DFT results

[r²SCAN+rVV10] amorphous SiO₂ with 4.1×10¹⁴ OH/cm², reaction O-H* + (O)2Zr(NMe2)2* → (O)3Zr(NMe2)* + HNMe2 (later ligand exchange; following O-H* + Zr(NMe2)4 → O-Zr(NMe2)3* + HNMe2 and then O-H* + O-Zr(NMe2)3* → (O)2Zr(NMe2)2* + HNMe2; the grafted Zr is bonded to two O of the surface), A = 1.45 nm² per surface cell (remark: may be largely strain; one patch of a glass that a learned potential made): r(Zr-O), bond formed, in the product geometry = 2.00 angstrom
[r²SCAN+rVV10] hydroxylated monoclinic ZrO2(-111), with 4.5 bridging OH per nm², reaction O-H* + Zr(NEtMe)4 → O-Zr(NEtMe)3* + HNEtMe (first ligand exchange), 1.33 nm² cell: r(Zr-O), bond formed, in the product geometry = 2.34 angstrom
[r²SCAN+rVV10] amorphous InGaZnO₄ with 6.9×10¹⁴ OH/cm², reaction O-ZrCl3* + H2O → O-ZrCl2(OH)* + HCl (co-reactant's ligand exchange; following O-H* + ZrCl4 → O-ZrCl3* + HCl; the grafted Zr is bonded to one O and one OH of the surface), A = 1.16 nm² per surface cell (remark: one patch of a glass that a learned potential made; other bonds change too; the reference surface relaxed to a lower form): r(Zr-O), bond formed, in the product geometry = 1.92 angstrom